HSE06 ΔSCF on r²SCAN+rVV10 geometries predicts that a surface As atom (bonded to Ga and 2 In, and to Si of the adsorbate; 0.4 Å below the adsorbate-free surface's top heavy atom) beside reacted SiH2I2 (split into H2ISi (on As) and I (on In)) on bare In0.5Ga0.5As(110) (coverage 0.69 per nm²) (remark: its lab check passed, but had no case like this; the alloy is an ordered stand-in; its calibration, in a metal, may not carry over; other products may be lower) has a core-level As 3d5/2 binding energy (from the vacuum level of the adsorbate-free surface, calibrated to one measured line) of 46.07 eV.